DFT results

According to r2SCAN+rVV10 on rescaled PBEsol geometries, the B step (close-packed, with a triangular microfacet) on the N-ended (111) surface of TiN [Fm-3m] (unreconstructed, one layer high, from the vicinal (332) surface with terraces 13.8 Å wide, lowest-energy edge termination in PBEsol at midway chemical potentials, whose least coordinated atom is N with 3 neighbours, with 0.67 fewer N atoms per period than the crystal and its terraces would have) (remark: this method missed its lab check; a single point with large forces left, so relaxing it would change the energy; the unreconstructed terrace may be unstable against steps) has an E_step per period (μ halfway between the pure-element limits) of -318 meV, a step energy per unit length at chemical potentials midway between the pure-element limits of -106.2 meV/Å, a step energy per repeat unit under Ti-rich conditions (Δμ_Ti = 0 relative to elemental Ti) of -1682 meV and a step energy per repeat unit under N-rich conditions (Δμ_N = 0 relative to elemental N) of 1046 meV.